DFT results

Q: What does r2SCAN+rVV10 give for Zr(NEtMe)4 adsorbed on Si0.5Ge0.5(100), with OH on each dimer's Si and H on its Ge, on alternate sides of the row (not dissociated, surface concentration 0.41E14 cm-2) (remark: one random arrangement of the alloy; at best metastable, as a reacted form is lower in r2SCAN+rVV10)?
A: The q_ads (Bader, net) is 0.13 e and the vacuum energy level shift on adsorption is -0.41 eV.